First-principles data

1. BaO6TeTi (P312): DFT-r2SCAN net magnetization 0.00 Bohr magnetons per atom
2. N4Sr3W (C2/c): DFT-HSE06 calculated minimum direct band gap 3.08 eV, calculated fundamental gap including spin–orbit effects 3.07 eV
3. Hf27N26 (Fm-3m), no spin: DFT-r2SCAN mass per unit volume 13.76 g/cc, cohesive energy 7.44 eV atom⁻¹, density of states at the Fermi level 0.289 per eV per atom
4. (11-20)-oriented Fe3MnTa2 surface (P6_3/mmc): DFT-r2SCAN electron work function 4.17 eV